DFT results

| Crystal | Space group | Theory | Remark | Result |
|---|---|---|---|---|
| R-3m Sr3P2O8(0001) on Pnma SnSe(100) | - | r²SCAN+rVV10 with HSE06 band edges | - | VBO (Sr3P2O8 − SnSe) -1.76 eV; CBO (Sr3P2O8 − SnSe) 4.79 eV |
| Ta(110) deposited on SrTiO3(100) | - | r²SCAN+rVV10 | - | shortest film–substrate distance 2.11 angstrom; interface dipole 0.912 eV |
| Ti(10-10) deposited on hexagonal GaN(10-10) | - | r²SCAN+rVV10 | - | shortest film–substrate distance 1.93 angstrom; interface dipole -0.237 eV |
| MgO(100)/BaHfN2(001) interface | - | r²SCAN+rVV10 with HSE06 band edges | - | VBO (MgO − BaHfN2) -1.84 eV; CBO (MgO − BaHfN2) 2.71 eV |
| BeSe(110)/SiC(110) (F-43m) interface | - | r²SCAN+rVV10 with HSE06 band edges | - | VBO (BeSe − SiC) 0.834 eV; CBO (BeSe − SiC) 1.95 eV |
| Cd contact to Si(111) | - | r2SCAN | - | energy per unit interface area 0.781 J m-2 |
| BaO(100) deposited on MgO(100) | - | r²SCAN+rVV10 | - | work of separation per unit area 0.470 J m-2; shortest film–substrate distance 2.14 angstrom; interface dipole -1.02 eV |
| Ga0.5In0.5As–AlSb0.5As0.5 heterointerface grown on InP(001) | - | HSE06 with spin–orbit coupling | - | CBO (AlSb0.5As0.5 − Ga0.5In0.5As) 0.865 eV; VBO (Ga0.5In0.5As − AlSb0.5As0.5) 0.0495 eV; calculated energy gap of Ga0.5In0.5As 0.652 eV; calculated energy gap of AlSb0.5As0.5 1.57 eV |
| Ta2Be3Ge | P63/mmc | r2SCAN | - | V/N 12.2 Å³ per atom |
| Y3Si5 contact to InGaAs2(001) | - | r²SCAN with HSE06 band edges | this method failed a lab check: a barrier's change between two contacts on one III–V crystal; this method failed a lab check: a barrier's change between two nitrides or other such compounds on Si or Ge | n-SBH -0.361 eV; p-SBH 0.880 eV |
| CaF2(111)/KLaO2(0001) interface | - | r²SCAN+rVV10 with HSE06 band edges | - | VBO (CaF2 − KLaO2) -6.99 eV; CBO (CaF2 − KLaO2) -2.63 eV |
| Mg2 Pd2 Si1 | #15 | r2SCAN | the crystal is unstable | −ΔE for reaction with Mg(s) 0.39 eV per Mg atom |
| Pt3Ge(112) deposited on MgO2H2(0001), coincidence cell 2 | - | r²SCAN+rVV10 | this method failed a lab check: work of separation | work of separation per unit area 0.615 J m-2 |
| Ge2Sb2Te5(0001)/BaMg2Sb2(0001) interface | - | r²SCAN+rVV10 with HSE06 band edges | - | VBO (Ge2Sb2Te5 − BaMg2Sb2) -0.373 eV; CBO (Ge2Sb2Te5 − BaMg2Sb2) -1.21 eV |
| Fm-3m NaI(100) on P42/mnm TiO2(100) | - | r²SCAN+rVV10 with HSE06 band edges | - | VBO (NaI − TiO2) 1.78 eV; CBO (NaI − TiO2) 2.87 eV |
| B6 Cr5(151) surface | #65 | r2SCAN | - | γ_surf 2.74 J m-2 |